Simulation summary

crystal & system & theory & remark & Cu 2p3/2 XPS peak position on a Fermi-referenced binding-energy scale calibrated with one measured line [eV] & copper 2p3/2 core-electron binding energy shift (ΔCEBE) from the same level in the substrate [eV] \\
\hline
clean Cu(100) surface & surface Cu atom (bonded to 8 Cu, and to O of the adsorbate; 0.1 Å above the adsorbate-free surface's top heavy atom; one of 3 alike) beside reacted MoO2Cl2 (split into ClMoO2 (on Cu) and Cl (on Cu)), at a coverage of 0.99/nm² & RPBE ΔSCF on r²SCAN+rVV10 geometries & its lab check passed, but had no case like this; other products may be lower & 932.57 & -0.24 \\